compound, symmetry, method, result, experiment
Cr₃AlC, "Pm3̄m, cubic", r²SCAN, density 5.28 g/cm³; energy above competing phases 86 meV/atom; cohesive energy 4.36 eV/atom; states at Fermi level 0.39 per eV per atom, -
Sr₂RhSe₃F, "Pca2₁, orthorhombic", r²SCAN, density 5.37 g/cm³; energy above competing phases 69 meV/atom; cohesive energy 4.54 eV/atom, -
HfCO₄, "P1, triclinic", r2SCAN+rVV10, density 5.63 g/cm³; energy above competing phases 41 meV/atom; cohesive energy 6.88 eV/atom, -
Y₂Zn₂TaN₅, "P2₁/m, monoclinic", r²SCAN, density 6.85 g/cm³; energy above competing phases 7 meV/atom; cohesive energy 5.50 eV/atom, -
NaMn₂PtAs, "P4/nmm, tetragonal", r²SCAN, density 7.43 g/cm³; energy above competing phases 79 meV/atom; cohesive energy 3.85 eV/atom; states at Fermi level 0.40 per eV per atom, -
Bi₂Sn₂O₅, "P4̄m2, tetragonal", r2SCAN+rVV10, density 7.90 g/cm³; energy above competing phases 296 meV/atom; cohesive energy 4.19 eV/atom; states at Fermi level 0.03 per eV per atom, -
Ba₂PF, "Cmcm, orthorhombic", r²SCAN, density 4.48 g/cm³; energy above competing phases 23 meV/atom; cohesive energy 4.41 eV/atom, -
AlVO₄, "P2/c, monoclinic", r²SCAN, density 4.32 g/cm³; energy above competing phases 63 meV/atom; cohesive energy 6.07 eV/atom, -
MgNi4S5, I4/mmm, r2SCAN+rVV10, density 3.70 g/cm³; energy above competing phases 266 meV/atom; cohesive energy 4.16 eV/atom; states at Fermi level 0.90 per eV per atom, -
AuAl₅Si₄, "Pmm2, orthorhombic", r²SCAN, density 4.00 g/cm³; energy above competing phases 52 meV/atom; cohesive energy 4.10 eV/atom; states at Fermi level 0.20 per eV per atom, -
RuSbTe₄, "C2/m, monoclinic", r2SCAN+rVV10, density 6.97 g/cm³; energy above competing phases 232 meV/atom; cohesive energy 3.28 eV/atom; states at Fermi level 0.52 per eV per atom, -
YThFe2Rh2GeSi3, P4mm, r²SCAN, density 7.87 g/cm³; energy above competing phases 24 meV/atom; cohesive energy 5.64 eV/atom; states at Fermi level 0.33 per eV per atom, -
YBiIn₂O₆, "P2₁/m, monoclinic", r2SCAN+rVV10, density 7.86 g/cm³; energy above competing phases 33 meV/atom, -
BeTi₂O₄, "P2₁/c, monoclinic", r2SCAN+U, density 4.03 g/cm³; energy above competing phases 6 meV/atom, -
Ge3C3Sb2, P3m1, r2SCAN+rVV10, density 6.34 g/cm³; energy above competing phases 603 meV/atom; cohesive energy 4.51 eV/atom; states at Fermi level 0.17 per eV per atom, -
MgAl₂O₄, "C2/m, monoclinic", r²SCAN, density 2.72 g/cm³; energy above competing phases 177 meV/atom; cohesive energy 5.97 eV/atom, "MgAl2O4 (Fd-3m): cohesive energy = 6.101 eV per atom; MgAl2O4 (spinel): density = 3.56 g/cm³ (fused grain, 70.6% Al2O3, 28.8% MgO)"